First-principles data

PBEsol predicts that tetragonal In4Fe5Mn [P4/mmm] has a formation energy of 0.26 eV/atom. TPSS gives monoclinic InMg [C2/m] (remark: doubtful: it includes the strain energy of another functional's geometry) a formation energy of -0.08 eV/atom. vdW-DF2 predicts that BiSbTe [Pnma] has a formation energy of -0.06 eV/atom. r²SCAN gives YZn2In [Cmcm] a formation energy of -0.46 eV/atom. PET-OMAD-S (machine-learned potential) gives monoclinic ZnPbMg2Te4 [Pm] a formation energy of -0.50 eV/atom. PBEsol gives trigonal Zn3SiGe2C3S3 [P31c] a formation energy of -0.06 eV/atom. r2SCAN+D3(BJ) gives C2H6N10S2 [P-1] (remark: doubtful: it includes the strain energy of another functional's geometry) a formation energy of 0.18 eV/atom. PBEsol predicts that trigonal MnScCsCl6 [P312] has a formation energy of -1.81 eV/atom. r²SCAN predicts that RuNiPtGa [F-43m] has a formation energy of -0.07 eV/atom. PBEsol predicts that rhombohedral NbZr2Hf2N5 [R-3m] has a formation energy of -1.76 eV/atom. LDA predicts that orthorhombic C2H6Cl5TaSe [Cmc21] (remark: doubtful: it includes the strain energy of another functional's geometry) has a formation energy of -0.74 eV/atom. r²SCAN gives Y4BiSb3 [Cmmm] a formation energy of -1.34 eV/atom.